Formula & Space group & Functional & Remark & Highest zone-center phonon [cm⁻¹] \\
\hline
LaSn & Cmcm & HSE06 hybrid DFT & without LO-TO splitting & 148 \\